[PBEsol ΔSCF on r2SCAN+rVV10 geometries] (101) surface of α-cristobalite SiO₂ with a single-silanol density of 4.9 nm⁻², C atom (in C2H7HfO2; bonded to 3 H and O; one of 2 alike) of the adsorbed product of the step O-Hf(OMe)3* → O-HfH(OMe)2* + H2C=O (earlier: Hf(OMe)4 monomer binds at O-H and loses OMe as MeOH), at a coverage of 0.61/nm² (remark: its lab check passed, but had no case like this; the product may have lower forms): C 1s binding energy (referenced to the vacuum level of the adsorbate-free surface, calibrated to one measured line) = 291.74 eV